Simulation summary

According to r2SCAN+U, FeVO(AsO4) in C2/c, monoclinic has a ΔEf of -1.8 eV/atom.
At the r²SCAN level, PbAuO2 in P-1, triclinic shows a ΔEf of -0.7 eV/atom.